When the reaction O-H* + SiH2(NEt2)2 → O-SiH2(NEt2)* + HNEt2 (first ligand exchange) on Ge(100)-(2×1) with each dimer carrying OH on one atom and H on the other, OH always on the same side of the row (in-plane supercell area 1.28 nm²) is calculated with r2SCAN+rVV10 (remark: crowded by its periodic images), the zero-point correction to the activation barrier (from the adsorbed state) is 0.01 eV and the zero-point correction to the transition-state energy (relative to the separated reactants) is 0.04 eV. We ran r2SCAN+rVV10 on the reaction SiH2* → Si* + H2(g) (elimination from an adsorbed fragment; the group's H leaves with one of its own H atoms) bridging the two atoms of one dimer (Ge and Ge) on otherwise H-covered Ge/Si(001)-(2×1) with 1 ML Ge (in-plane supercell area 2.36 nm²) and found that its zero-point correction to the activation barrier is -0.08 eV and its zero-point correction to the reaction energy (to the separated products) is -0.15 eV. When the reaction Si3H8(g) + H* → Si2H5* + SiH4(g) (exchange with a surface group; the molecule's Si atom gives one of its own H atoms to the leaving group, and takes the surface's) at a surface Si atom on Si(001)-(2×1)-H surface (in-plane supercell area 2.36 nm²) is calculated with r2SCAN+rVV10, the zero-point correction to the activation barrier (from the adsorbed state) is -0.03 eV, the zero-point correction to the transition-state energy (relative to the separated reactants) is 0.00 eV, the zero-point correction to the adsorption energy before reaction is 0.04 eV and the zero-point correction to the reaction energy (from the separated reactants to the separated products) is -0.01 eV. When the reaction CoCp(CO)2 → Co(C5H5)(CO)* + CO* (dissociative adsorption) on bare Rh(111) (0.99 nm² cell) is calculated with r2SCAN+rVV10 (remark: r2SCAN+rVV10's magnetism here may be an artefact), the zero-point correction to the activation barrier (from the adsorbed state) is -0.01 eV, the zero-point correction to the transition-state energy (relative to the separated reactants) is -0.04 eV, the zero-point correction to the adsorption energy before reaction is -0.03 eV and the zero-point correction to the reaction energy (from the separated reactants to the product) is -0.05 eV. We ran r2SCAN+rVV10 on the reaction MoOCl4 → MoOCl3* + Cl* (dissociative adsorption) on bare Ir(111) facet (in-plane supercell area 1.02 nm²) (remark: the saddle covers only a later part of the step) and found that its zero-point correction to the activation barrier (from the start of the path) is -0.01 eV and its zero-point correction to the transition-state energy (relative to the separated reactants) is 0.01 eV. When the etch step *TiCl + *Cl → TiCl2(g) (the Ti is an adatom, and takes Cl from the terrace) on Cl-covered Ti(0001) (0.8 Cl atoms per nm² on the terrace) (1.19 nm² slab cell) is calculated with r2SCAN+rVV10 (remark: r2SCAN+rVV10's magnetism here may be an artefact; the saddle may be that of another motion), the zero-point correction to the activation barrier is -0.01 eV. We ran r2SCAN+rVV10 on the etch step *RuCl + *Cl → RuCl2(g) (the Ru is an adatom, and takes Cl from the terrace) on Cl-covered Ru(0001) (6.0 Cl atoms per nm² on the terrace) (1.01 nm² slab cell) and found that its zero-point correction to the activation barrier is -0.01 eV. When the ligand transfer F* + SOCl2 → Cl* + SOFCl, which hands Cl to a top Zn atom (originally bonded to 4 F and 1 O) on fluorinated hexagonal wurtzite (P6_3mc) ZnO(101̄0) with 11.9 F/nm² (1.34 nm² slab cell) is calculated with r2SCAN+rVV10 (remark: the surface is metastable, as it has a lower form), the zero-point correction to the activation barrier (from the adsorbed state) is -0.02 eV, the zero-point correction to the transition-state energy (relative to the separated reactants) is 0.01 eV and the zero-point correction to the adsorption energy before reaction is 0.03 eV.